Simulation summary

- orthorhombic Sc₂S₂Te in Immm: HSE06 computed energy band gap 1.6 eV
- tetragonal Pt₅Cu in P4/mmm, in the Au₅Cu lattice: MS-PBEl computed energy band gap 0.0 eV
- Mg3ZnS2Se2 in R3m: HSE06 computed energy band gap 3.2 eV
- rhombohedral InBNAs in R3m, +4.5% shear, axes [1-100] and [0001]: r2SCAN computed energy band gap 0.0 eV
- hexagonal TiRhPt in P6₃/mmc: HSE06 computed energy band gap 0.0 eV
- AgCuHgSnTe4 in I-4, at 2 GPa: PBEsol computed energy band gap 0.0 eV
- tetragonal VFePtPd in I-4m2: PBEsol+SOC (remark: doubtful) computed energy band gap 0.0 eV
- In2O3 in C2/m: GW (G0W0 from PBEsol) computed energy band gap 1.5 eV [lab value: In2O3 (Ia-3): band gap = 2.7 eV (300 K, indirect)]